Calculated properties

crystal & symmetry & functional & calculated band gap [eV] \\
\hline
SrNiOsP2 & I-4m2 & r2SCAN & 0.00 \\
Cs$_2$BaCeO$_4$ & No. 10 & HSE06 & 3.57 \\
CaY$_5$Mg$_4$ & No. 123 & r2SCAN & 0.00 \\
(NO)(BrF$_4$) & No. 108 & r2SCAN+rVV10 & 1.94 \\
triclinic Cl₇Na₃U & P1 & HSE06 & 3.21 \\
Sc$_5$In$_2$Bi & No. 140 & r2SCAN & 0.00 \\
TlCuMnSe$_2$ & No. 119 & HSE06 & 1.87 \\
PtAsSe & No. 198 & HSE06 & 0.00 \\
Li4Au2CdAl & P-4m2 & r2SCAN & 0.00 \\
RbTl$_2$I$_3$ & No. 139 & HSE06 & 3.15 \\
amarantite (Fe$_2$O(SO$_4$)$_2$·7H$_2$O) & - & HSE06 & 3.90 \\
Ag$_2$AuBi & No. 123 & HSE06 & 0.00 \\
CsBe$_2$PH$_2$ & No. 63 & HSE06 & 3.25 \\
PaTi$_2$O$_6$ & No. 162 & HSE06 & 1.30 \\
CePu$_2$I$_6$ & No. 12 & r2SCAN+rVV10 & 0.00 \\
Mg8ZnN6 & P63/mcm & HSE06 & 2.18 \\
NiCmO3 & Pnma & HSE06 & 0.00 \\
GeTeSe & No. 12 & HSE06 & 0.00 \\
MgZn$_2$BeO$_4$ & No. 121 & GW (G0W0@r2SCAN) & 4.81 \\
KBaPS$_4$ & No. 62 & r2SCAN+rVV10 & 2.56 \\
AcMoO$_4$Br & No. 12 & HSE06 & 3.39 \\
K$_3$TlCl$_4$ & No. 139 & HSE06 & 4.41 \\
Nb$_3$V$_3$Ir$_2$ & No. 155 & r2SCAN & 0.00 \\
C$_{18}$H$_{28}$Cl$_2$F$_{10}$P$_2$Pd & No. 2 & HSE06 & 3.92 \\